Simulation summary

Compound & Space group & Method & Result \\
\hline
trigonal NiS$_{2}$O$_{6}$F$_{2}$ & P-3, no. 147 & r²SCAN+U+rVV10 & mean force-constant self-term for Ni 202 N/m; mean force-constant self-term for S 1310 N/m; mean force-constant self-term for O 418 N/m; mean force-constant self-term for F 228 N/m \\
monoclinic BiLaSe$_{3}$ & P2$_{1}$/m, no. 11 & r²SCAN+rVV10 & mean force-constant self-term for La 98 N/m; mean force-constant self-term for Bi 85 N/m; mean force-constant self-term for Se 78 N/m \\
rhombohedral VTiF$_{6}$ & R-3, no. 148 & r²SCAN+U & mean force-constant self-term for Ti 463 N/m; mean force-constant self-term for V 264 N/m; mean force-constant self-term for F 127 N/m \\
SrAu2F8 & I-4 & DFT-r2SCAN & mean force-constant self-term for Sr 90 N/m; mean force-constant self-term for Au 586 N/m; mean force-constant self-term for F 149 N/m \\
LaInPO & R-3m & DFT-r2SCAN & mean force-constant self-term for La 168 N/m; mean force-constant self-term for In 117 N/m; mean force-constant self-term for P 131 N/m; mean force-constant self-term for O 113 N/m \\
monoclinic ZnCu$_{2}$SiTeSe$_{3}$ & Cm, no. 8 & DFT-r2SCAN & mean force-constant self-term for Cu 68 N/m; mean force-constant self-term for Zn 82 N/m; mean force-constant self-term for Si 201 N/m; mean force-constant self-term for Te 149 N/m; mean force-constant self-term for Se 142 N/m \\
HfAuGa & F-43m & DFT-r2SCAN & mean force-constant self-term for Hf 197 N/m; mean force-constant self-term for Au 196 N/m; mean force-constant self-term for Ga 111 N/m \\
tetragonal Mn$_{2}$SrAsP & I4mm, no. 107 & DFT-r2SCAN & mean force-constant self-term for Sr 43 N/m; mean force-constant self-term for Mn 122 N/m; mean force-constant self-term for As 119 N/m; mean force-constant self-term for P 118 N/m \\
trigonal VNbBaO$_{6}$ & P3, no. 143 & DFT-r2SCAN & mean force-constant self-term for Ba 79 N/m; mean force-constant self-term for Nb 556 N/m; mean force-constant self-term for V 507 N/m; mean force-constant self-term for O 224 N/m \\
orthorhombic TiGeO$_{4}$ & Cmmm, no. 65 & DFT-r2SCAN & mean force-constant self-term for Ti 338 N/m; mean force-constant self-term for Ge 379 N/m; mean force-constant self-term for O 249 N/m \\
monoclinic HfCr$_{2}$S$_{4}$ & C2/m, no. 12 & DFT-r2SCAN & mean force-constant self-term for Cr 132 N/m; mean force-constant self-term for Hf 156 N/m; mean force-constant self-term for S 124 N/m \\
FeVO4 & Cmcm & r²SCAN+U & mean force-constant self-term for Fe 208 N/m; mean force-constant self-term for V 761 N/m; mean force-constant self-term for O 241 N/m \\